* Al5In2As6Sb (R3m): hybrid DFT (HSE06) calculated band gap E_g 0.36 eV
* 3R-molybdenum(IV) selenide, [0001] axis strained uniaxially by -2%: HSE06+D3 average electron effective mass 0.53 m_e [measured: MoSe2 (P63/mmc): electron mass 0.8 m_e (monolayer)]
* Al4P3As (R3m): PET-OMat-S+D3(BJ) (machine-learned potential) G_H 44.67 GPa, E_Hill 113.8 GPa, single-crystal elastic constant C11 152.4 GPa, single-crystal elastic constant C12 54.06 GPa, single-crystal elastic constant C13 44.58 GPa, single-crystal elastic constant C33 163.6 GPa
* CrRb3Te4 (I-43m), -1.5% equibiaxial strain in (001), other strain components zero: DFT (r2SCAN) magnetic moment 0.12 μ_B/atom
* Co4CuV5 (P4/mmm): vdW-DF (remark: doubtful: it includes the strain energy of another functional's geometry) formation enthalpy -0.03 eV/atom
* CrPdO4 (Cmmm), magnetic configuration: parallel: hybrid DFT (HSE06) magnetic moment 0.33 μ_B/atom
* AuSn4Sb (R-3m): DFT (r2SCAN) cell parameter a 4.332 Å, unit-cell edge length c 31.19 Å, density 7.799 g/cc, avg. NN distance r_NN 2.945 Å
* Co3Ta (I4/mmm), lattice parameters set to TaIr3 values: HSEsol (remark: doubtful: the cell isn't fully relaxed) density of electronic states g(E) within roughly 0.2 eV on either side of the Fermi level 0.479 states/eV per atom, near-E_F spin polarization 13.68 %, largest atomic spin magnetic moment 1.875 Bohr magnetons
* methyl cyanide (C2H3N) (P2_1/c): rVV10 calculated band gap E_g 6.47 eV
* InNiY (Pnma): PET-OMat-S (machine-learned potential) volume 20.3 Å^3/atom
* Cu2TiScSi2 (P2_1/m), lattice parameters set to ZrScCu2Si2 values: DFT (r2SCAN) density of electronic states g(E) within roughly 0.4 eV on either side of the Fermi level 0.505 states/eV per atom
* Ti2HfInN4 (P2/m): DFT (LDA) density of electronic states g(E) within roughly 0.2 eV on either side of the Fermi level 0.485 states/eV per atom
* RuBi2O6 (C2/m): SevenNet-0 (machine-learned potential) compression modulus 80 GPa
* In5GaP3Sb3 (Pmm2), on the lattice of In5GaAs3Sb3: DFT (r2SCAN) (remark: doubtful) k at 589 nm 1.119
* IrCr2 (Cmcm), (001) in-plane biaxial strain of -3%: DFT (r2SCAN) volume 12.2 Å^3/atom
* NiPd2CoFe4 (I4/mmm): DFT (PBEsol) compression modulus 207 GPa